Simulation summary

Q: What does DFT-PBEsol give for a (001)-oriented surface of RhGa4 intermetallic (space group P-421c, no. 114) (9.7 Å slab)?
A: The vacuum work function is 4.42 eV.

Task: estimate the DFT-PBEsol result for a Co-for-Mg substitution (Co(Mg)) in normal spinel Al2MgO4 (1/8 substitution) (remark: doubtful).
Answer: calculated maximum gap around the Fermi energy 1.287 eV

Task: estimate the DFT-r2SCAN result for the (100) surface of Co3Pt3Ni2 (space group Immm) (9.1 Å film).
Answer: vacuum work function 4.84 eV

Q: What does r²SCAN+rVV10 give for a neutral Mo vacancy (V(Mo)) in MoNi7 intermetallic (space group Fm-3m, no. 225) (32-atom simulation cell)?
A: The density of states within about 0.4 eV of the Fermi energy is 1.083 states/eV per atom, the electron spin polarization in an energy window around E_F is -51.43 %, the total magnetization of the cell is 12.06 μB and the largest on-site spin moment is 0.965 μB.

Q: What does DFT (LDA) give for MoNiCu2 (space group P4mm) (remark: doubtful: it includes the strain energy of another functional's geometry)?
A: The formation enthalpy is 0.05 eV atom⁻¹.

Task: estimate the DFT-PBEsol result for CuTiGeSi (space group P4/nmm, no. 129).
Answer: density of states within about 0.2 eV of the Fermi energy 0.503 states/eV per atom

Task: estimate the DFT-r2SCAN result for a neutral Te vacancy (V(Te)) (site 1 of 7) in Be2Hg5Te7 (beryllium mercury telluride) (space group Cm, no. 8) (42-site supercell, all Δμ = 0 relative to the elemental phases).
Answer: defect formation energy 1.25 eV

Task: estimate the DFT-r2SCAN result for Sb substituting for S in Cs2Pt3S4 (space group Fmmm) (1 in 16).
Answer: total magnetization of the cell 1 μB and largest on-site spin moment 0.169 μB

Task: estimate the SCAN+rVV10 result for a Bi-for-As substitution (Bi(As)) in SC16 GaAs (1/16 substitution) (remark: doubtful: it includes the strain energy of another functional's geometry).
Answer: energy of substitution 0.96 eV

Task: estimate the DFT-PBEsol result for a (010)-oriented surface of NaAgF2 (sodium silver fluoride) (space group R-3m, no. 166) (9.8 Å slab).
Answer: E_vac − E_VBM 5.55 eV

Task: estimate the DFT-HSE06 result for Cu substituting for Ni (site 2 of 7) in PdNi7Ge4 (space group Pm) (1 in 14).
Answer: energy of substitution 0.57 eV

Task: estimate the DFT-HSE06 result for a (001)-oriented surface of KGaH2 (potassium gallium hydride) (space group Cmcm, no. 63) (13.5 Å slab).
Answer: calculated band gap E_g 0.36 eV

Task: estimate the DFT-r2SCAN result for Hg3STe2(010) surface (space group Cmc21, no. 36) (7.7 Å slab).
Answer: E_vac − E_VBM 5.32 eV

Task: estimate the DFT-r2SCAN result for neutral Sn on the Ga site (Sn(Ga)) in Fe3GaSn2 intermetallic (space group P6/mmm, no. 191) (36-atom simulation cell).
Answer: avg. 1NN radial relaxation around the defect (+ outward, − inward) 0.047 Å and largest host-atom relaxation distance 0.047 Å

Task: estimate the DFT-r2SCAN result for neutral interstitial Pt (Pt(i)) in La3Pt2NiZn3 intermetallic (space group P-62m, no. 189) (27-site supercell, all Δμ = 0 relative to the elemental phases).
Answer: defect formation energy -0.52 eV

Q: What does r²SCAN+D3(BJ) give for ordered Ge0.75Si0.25C (space group P-6m2, no. 187)?
A: The unit-cell edge length a is 3.179 Å and the cell parameter along the c axis is 13.83 Å.

Q: What does HSEsol give for Zn3Mg2SSe4(010) surface (space group Cm, no. 8) (6.0 Å slab)?
A: The calculated direct gap E_g,dir is 3.267 eV.

Q: What does DFT-HSE06 give for Ti4Fe2PdPtSb4 (space group I-4)?
A: The density is 8.456 g/cm³, the average nearest-neighbor distance is 2.552 Å, the unit-cell edge length a is 6.011 Å, the cell parameter along the c axis is 11.87 Å, the Pt–neighbour distance averaged over the 8 closest atoms is 2.652 Å and the Pd–neighbour distance averaged over the 8 closest atoms is 2.647 Å.

Q: What does PET-OMat-S (machine-learned potential) give for Pd2PtAu7Ag intermetallic (space group Cm, no. 8)?
A: The transverse sound velocity v_t of the polycrystalline aggregate is 1.291 km/s and the elastic Debye temperature θ_D is 169.0 K.

Q: What does DFT (LDA) give for a (101)-oriented surface of Hf5PtZn4 intermetallic (space group P4/mmm, no. 123) (12.9 Å slab)?
A: The density of states within about 0.2 eV of the Fermi energy is 0.761 states/eV per atom.

Task: estimate the DFT-PBEsol result for a neutral Al-on-Co antisite (next to 7 Al and 1 Ti) in TiCo6Al5 (space group Cmmm) (36-atom cell, from the pure elements).
Answer: defect formation energy 1.63 eV

Q: What does DFT-r2SCAN give for a neutral Ru vacancy (next to 6 Al and 3 U) in URuAl (space group P-62m) (27-atom cell, from the pure elements) (remark: doubtful: it includes the strain energy of another functional's geometry)?
A: The defect formation energy is 2.53 eV.

Task: estimate the HSE06+D3(BJ) result for a freestanding sheet of RhSb3S8 (space group R-3m, no. 166) (thickness 1 layer).
Answer: density of states within about 0.2 eV of the Fermi energy 0.310 states/eV per atom

Task: estimate the r²SCAN+rVV10 result for a Nb-for-Ca substitution (Nb(Ca)) in cubic CaF2 (1/8 substitution).
Answer: total magnetization of the cell 1 μB and largest on-site spin moment 0.691 μB

Q: What does DFT-HSE06 give for a neutral Ge vacancy (V(Ge)) (site 5 of 5) in SnGe11 (tin germanide) (space group C222, no. 21) (24-atom simulation cell)?
A: The density of states within about 0.4 eV of the Fermi energy is 0.159 states/eV per atom.

Task: estimate the HSEsol result for a (001)-oriented surface of LaGa3 intermetallic (space group C2/m, no. 12) (6.9 Å slab).
Answer: vacuum work function 4.11 eV

Task: estimate the optPBE-vdW result for a (10-10)-oriented surface of UOs2 intermetallic (space group P63/mmc, no. 194) (4.7 Å slab) (remark: doubtful: it includes the strain energy of another functional's geometry).
Answer: surface energy σ 2.56 J/m2

Task: estimate the HSEsol result for Ru substituting for Rh in V7Rh (space group Im-3m) (1 in 4).
Answer: density of states within about 0.4 eV of the Fermi energy 0.921 states/eV per atom

Task: estimate the vdW-DF3-opt1 result for Ni5AlSe2 (nickel aluminum selenide) (space group I4/mmm, no. 139).
Answer: average volume per atom 14.2 A^3/atom

Task: estimate the DFT-PBEsol result for In6NP3As2 (space group Cm, no. 8).
Answer: calculated energy gap between occupied and unoccupied states 0.000 eV

Q: What does DFT-HSE06 give for a Pt-for-Zr substitution (Pt(Zr)) in polar orthorhombic ZrO2 (1/16 substitution)?
A: The mean dopant–neighbour distance over the 7 closest atoms is 2.166 Å and the lattice volume change on a per-atom basis is 1.232 %.

Q: What does r²SCAN+SOC give for ordered Nb2W0.5Mo2.5(110) surface (space group P4/mmm, no. 123) (9.0 Å slab) (remark: doubtful: it includes the strain energy of another functional's geometry)?
A: The surface energy σ is 2.81 J/m2.